{"formula": "Zn3P2O8", "sg": "C2/c", "xc": "DFT (PBE)", "shortest distance from Zn to its first shell of neighbours [Å]": 1.919, "longest distance from Zn to its first shell of neighbours [Å]": 2.033}